| compound | space group | system | functional | remark | result |
|---|---|---|---|---|---|
| Co2Be | I4/mmm | - | r2SCAN meta-GGA | - | net spin moment 0.9 μB/atom |
| Sc2AlSi2 | P4/mbm | - | r2SCAN+rVV10 | - | formation energy from the elements -0.8 eV atom⁻¹ |
| ScZrMnCo3 | R3m | - | r2SCAN meta-GGA | - | theoretical density 7.15 g/cm³; energy above the lowest-energy combination of other phases 43 meV atom⁻¹; cohesive energy of the solid 4.78 eV atom⁻¹; density of states at the Fermi energy 0.68 per eV per atom |
| ordered ZnSe0.875S0.125 | F-43m | - | r2SCAN meta-GGA | no self-trapped carrier was found | stabilisation energy of the self-trapped hole relative to the delocalised hole 0.00 eV |
| Cu3MnTe4 | P-43m | - | r2SCAN+rVV10 | - | theoretical density 6.59 g/cm³; energy above the lowest-energy combination of other phases 29 meV atom⁻¹; cohesive energy of the solid 3.41 eV atom⁻¹; density of states at the Fermi energy 0.52 per eV per atom |
| Bi2Se2S | R-3m | - | HSE06 hybrid DFT | - | theoretical min. direct gap 0.66 eV; theoretical band gap including spin-orbit coupling 0.09 eV |
| Bi24ZrSb7S48 | P1 | - | r2SCAN+rVV10 | - | formation energy from the elements -0.4 eV atom⁻¹ |
| B2 TiRu | Pm-3m | (110) surface | the study of adsorption in HSE06+D4 (starting from r2SCAN's structures) | - | E_ads of CO (HSE06+D4) -2.519 eV |
| Zr33Te31 | Cm | no spin | r2SCAN meta-GGA | - | formation energy from the elements -0.9 eV atom⁻¹ |
| CuHg2BSe4 | I-4 | nitrogen interstitial | the study of a defect (r2SCAN, against HSE06's band edges) | - | defect formation energy E_f (EF at midgap, most favorable chemical potentials) 4.36 eV; midgap interstitial formation energy E_form relative to the elemental phase 1.97 eV |
| HfWSi(11-20) surface | P-62m | - | r2SCAN meta-GGA | - | surface energy 2.5 J m-2 |
| MnSeO4 | Pnma | (100) surface | r2SCAN+U+rVV10 | about 0.9 eV more on a face of like energy; a learned potential puts a cut that couldn't be used 0.15 J/m² lower | depth of the conduction band minimum below the vacuum level in semilocal DFT 4.02 eV; semilocal IP 6.49 eV |